Simulation summary

Calculations on CGe₉ in I4̄ with DFT-HSE06 yield a crystal density of 5.482 g/cm³, an average nearest-neighbor distance ⟨d_NN⟩ of 2.230 Å, a length of lattice vector a of 8.593 Å, a c of 5.462 Å and an average nearest-neighbor distance at the 4-coordinate C site of 2.030 Å.
With DFT-PBEsol, we obtain for Fe₆TaZn in P4/mmm a crystal density of 10.12 g/cm³, an average nearest-neighbor distance ⟨d_NN⟩ of 2.508 Å, a length of lattice vector a of 3.546 Å, a c of 7.589 Å and an average nearest-neighbor distance at the 12-coordinate Zn site of 2.520 Å.
With DFT-r2SCAN, we obtain for C₂Nb₂Ti in P4/mbm a crystal density of 7.378 g/cm³, an average nearest-neighbor distance ⟨d_NN⟩ of 2.271 Å, a length of lattice vector a of 6.052 Å, a c of 3.168 Å and an average nearest-neighbor distance at the 9-coordinate C site of 2.395 Å.
With DFT-PBEsol, we obtain for LuSiSm in I4/mmm a crystal density of 7.787 g/cm³, an average nearest-neighbor distance ⟨d_NN⟩ of 2.998 Å, a length of lattice vector a of 4.369 Å, a c of 15.79 Å and an average nearest-neighbor distance at the 8-coordinate Lu site of 3.016 Å.
With DFT-HSE06, we obtain for FeNaO₆Sb₂ in R3 (remark: not the ground state) a crystal density of 4.875 g/cm³, an average nearest-neighbor distance ⟨d_NN⟩ of 1.985 Å, a length of lattice vector a of 5.309 Å, a c of 17.51 Å and an average nearest-neighbor distance at the 6-coordinate Sb site of 2.302 Å.
With DFT-r2SCAN, we obtain for Pd4In3Sn3 in P2/m a crystal density of 9.110 g/cm³ and an average nearest-neighbor distance ⟨d_NN⟩ of 2.747 Å.
With DFT-PBEsol, we obtain for Co₇Mn in Fm3̄m ((001) biaxial strain, ε = +1%) a crystal density of 9.269 g/cm³, an average nearest-neighbor distance ⟨d_NN⟩ of 2.447 Å, a smallest first-neighbour distance of manganese of 2.447 Å, a longest Mn–neighbour distance in the first coordination sphere of 2.473 Å and a strain perpendicular to the (001) plane of -1.099 %.
With DFT-r2SCAN, we obtain for Ag₂Cr₂S₆Sn in C2 a crystal density of 4.277 g/cm³, an average nearest-neighbor distance ⟨d_NN⟩ of 2.382 Å, a length of lattice vector a of 6.206 Å, a lattice constant b of 10.79 Å, a c of 14.74 Å and a conventional unit-cell parameter β of 97.00 °.
Calculations on AgGaO2 in P3m1 with DFT-r2SCAN yield a crystal density of 7.534 g/cm³, an average nearest-neighbor distance ⟨d_NN⟩ of 2.033 Å, a length of lattice vector a of 2.965 Å, a c of 6.066 Å and a mean first-shell distance ⟨R⟩ for the O site of 2.170 Å.
With DFT-r2SCAN, we obtain for CaMg₃N₈Ti₄ in P1 a crystal density of 3.349 g/cm³, an average nearest-neighbor distance ⟨d_NN⟩ of 1.970 Å, a length of lattice vector a of 5.106 Å, a lattice constant b of 5.840 Å, a c of 6.926 Å and an average nearest-neighbor distance at the 4-coordinate Ca site of 2.325 Å.
With DFT-HSE06, we obtain for CdHg₂MgS₄ in P3m1 a crystal density of 5.509 g/cm³, an average nearest-neighbor distance ⟨d_NN⟩ of 2.521 Å, a length of lattice vector a of 4.152 Å, a c of 26.90 Å and an average nearest-neighbor distance at the 4-coordinate S site of 2.537 Å.
With DFT-r2SCAN, we obtain for La₂NiOsRu₂ in C2/m a crystal density of 10.98 g/cm³, an average nearest-neighbor distance ⟨d_NN⟩ of 2.713 Å, a length of lattice vector a of 8.658 Å, a lattice constant b of 5.646 Å, a c of 5.363 Å and a conventional unit-cell parameter β of 122.8 °.
With r2SCAN+D3(BJ), we obtain for GeP in R3̄m a crystal density of 3.981 g/cm³, an average nearest-neighbor distance ⟨d_NN⟩ of 2.334 Å, a length of lattice vector a of 3.619 Å, a c of 22.86 Å and an average nearest-neighbor distance at the 4-coordinate Ge site of 2.361 Å. In experiments on GeP (tetragonal high-pressure phase (distorted NaCl), quenched, I4mm), the density is 4.9 g/cm³ (X-ray density).
With DFT-r2SCAN, we obtain for Sr2BiTaO6 in Fm-3m a crystal density of 7.109 g/cm³, an average nearest-neighbor distance ⟨d_NN⟩ of 2.215 Å, a length of lattice vector a of 8.517 Å and an average nearest-neighbor distance at the 6-coordinate Bi site of 2.281 Å.
With r2SCAN+rVV10, we obtain for GaBiC in R-3m a crystal density of 8.979 g/cm³, an average nearest-neighbor distance ⟨d_NN⟩ of 2.404 Å, a length of lattice vector a of 3.437 Å, a c of 31.53 Å and an average nearest-neighbor distance at the 4-coordinate C site of 2.091 Å.
With DFT-PBEsol, we obtain for Be₄Cd₂Se₃Te₃ in P3m1 a crystal density of 5.280 g/cm³, an average nearest-neighbor distance ⟨d_NN⟩ of 2.379 Å, a length of lattice vector a of 3.994 Å, a c of 20.05 Å and an average nearest-neighbor distance at the 4-coordinate Be site of 2.389 Å.
Calculations on CdAg3 in Pm-3m with DFT-PBEsol yield a crystal density of 10.43 g/cm³, an average nearest-neighbor distance ⟨d_NN⟩ of 2.906 Å, a length of lattice vector a of 4.110 Å and an average nearest-neighbor distance at the 12-coordinate Cd site of 2.906 Å.
With DFT-HSE06, we obtain for Sr4As2ClBr in Imma a crystal density of 4.006 g/cm³, an average nearest-neighbor distance ⟨d_NN⟩ of 3.090 Å, a length of lattice vector a of 8.952 Å, a lattice constant b of 12.84 Å and a c of 8.884 Å.
Calculations on AlCu in R3̄m with DFT-r2SCAN yield a crystal density of 5.646 g/cm³, an average nearest-neighbor distance ⟨d_NN⟩ of 2.587 Å, a length of lattice vector a of 2.740 Å, a c of 12.28 Å and a closest interatomic contact involving copper of 2.587 Å. Measurements on AlCu (η, C2/m) find a density of 5.31 g/cm³.
Calculations on B₂CaSe₄ in Cccm with DFT-r2SCAN yield a crystal density of 4.236 g/cm³, an average nearest-neighbor distance ⟨d_NN⟩ of 2.214 Å, a length of lattice vector a of 5.517 Å, a lattice constant b of 10.34 Å, a c of 10.38 Å and an average nearest-neighbor distance at the 2-coordinate Se site of 2.073 Å.
With DFT-PBEsol, we obtain for V5Ag7 in C2/m a crystal density of 9.053 g/cm³, an average nearest-neighbor distance ⟨d_NN⟩ of 2.614 Å, a length of lattice vector a of 9.715 Å, a lattice constant b of 2.856 Å, a c of 13.77 Å and a conventional unit-cell parameter β of 104.1 °.
With DFT-PBEsol, we obtain for CoFe in C2/m a crystal density of 9.678 g/cm³, an average nearest-neighbor distance ⟨d_NN⟩ of 2.376 Å, a length of lattice vector a of 8.784 Å, a lattice constant b of 2.426 Å, a c of 4.204 Å and a conventional unit-cell parameter β of 118.4 °. In the lab, CoFe (phase not stated) shows a density of 8.3 g/cm³ (Permendur, nominal 50% Co).
With r2SCAN+D3(BJ), we obtain for N₂S₆V in R3 a crystal density of 2.926 g/cm³, an average nearest-neighbor distance ⟨d_NN⟩ of 1.760 Å, a length of lattice vector a of 5.512 Å, a c of 17.55 Å and an average nearest-neighbor distance at the 4-coordinate N site of 1.908 Å.
With DFT-r2SCAN, we obtain for UCo2Ni2In in C2221 a crystal density of 11.82 g/cm³, an average nearest-neighbor distance ⟨d_NN⟩ of 2.537 Å, a length of lattice vector a of 6.904 Å, a lattice constant b of 6.957 Å and a c of 6.881 Å.
Calculations on C₄Nb₂SiTa in P3m1 (ordering with P3m1 symmetry, 30% of pairs unlike) with DFT-r2SCAN yield a crystal density of 6.957 g/cm³, an average nearest-neighbor distance ⟨d_NN⟩ of 2.011 Å, a length of lattice vector a of 3.298 Å and a c of 22.45 Å.
Calculations on BrCaCsO₆Sr in R3 with DFT-HSE06 yield a crystal density of 4.449 g/cm³, an average nearest-neighbor distance ⟨d_NN⟩ of 1.998 Å, a length of lattice vector a of 5.837 Å, a c of 16.57 Å and an average nearest-neighbor distance at the 6-coordinate Br site of 1.789 Å.
With DFT-PBEsol, we obtain for Rb2TlBr3 in Immm a crystal density of 4.440 g/cm³, an average nearest-neighbor distance ⟨d_NN⟩ of 3.341 Å, a length of lattice vector a of 4.772 Å, a lattice constant b of 6.734 Å, a c of 14.31 Å and an average nearest-neighbor distance at the 6-coordinate Rb site of 3.393 Å.
Calculations on Al₄La₂Li₃Mg in P4̄m2 with DFT-r2SCAN yield a crystal density of 3.180 g/cm³, an average nearest-neighbor distance ⟨d_NN⟩ of 2.817 Å, a length of lattice vector a of 4.339 Å, a c of 11.95 Å and a mean first-shell distance ⟨R⟩ for the Li site of 2.694 Å.
Calculations on IrNi₄W in F4̄3m ((001) biaxial strain, ε = -1.5%) with DFT-r2SCAN yield a crystal density of 14.76 g/cm³, an average nearest-neighbor distance ⟨d_NN⟩ of 2.410 Å, a smallest first-neighbour distance of nickel of 2.276 Å, a longest Ni–neighbour distance in the first coordination sphere of 2.312 Å and a strain perpendicular to the (001) plane of 1.345 %.
Calculations on AgNi₂Sc₃ in P4/mmm with DFT-r2SCAN yield a crystal density of 5.848 g/cm³, an average nearest-neighbor distance ⟨d_NN⟩ of 2.768 Å, a length of lattice vector a of 3.193 Å, a c of 10.03 Å and an average nearest-neighbor distance at the 8-coordinate Ni site of 2.735 Å.
Calculations on Li5PO5 in C2/m with DFT-HSE06 yield a crystal density of 2.775 g/cm³, an average nearest-neighbor distance ⟨d_NN⟩ of 1.805 Å, a length of lattice vector a of 9.033 Å, a lattice constant b of 3.770 Å, a c of 5.404 Å and a conventional unit-cell parameter β of 108.7 °.
With DFT-PBEsol, we obtain for Cd2MgSbBi in Cmc21 a crystal density of 7.746 g/cm³, an average nearest-neighbor distance ⟨d_NN⟩ of 3.034 Å, a length of lattice vector a of 4.669 Å, a lattice constant b of 16.71 Å, a c of 6.372 Å and a mean first-shell distance ⟨R⟩ for the Cd site of 3.362 Å.